Formula	Symmetry	System	Method	Remark	Result
Ta2CN	P-6m2	neutral B interstitial, 32-atom cell	PBEsol	-	density of states within about 0.4 eV of the Fermi level 0.380 states/eV per atom
As₃PPt₂Rb₈	Cm, no. 8	-	WC	-	density of states within about 0.4 eV of the Fermi level 0.699 states/eV per atom
CaF₆NaY	P3, no. 143	V_F× defect (next to 1 Ca, 8 F, 1 Na and 2 Y), 27-atom cell, chemical potentials of the pure elements	AM05	doubtful: it includes the strain energy of another functional's geometry	defect formation energy 6.68 eV
Br₄Cl₂MnTl₂	I4/mmm, no. 139	Clᵢ× defect, 36-atom supercell	HSE06	-	largest spin moment on one atom 3.595 μB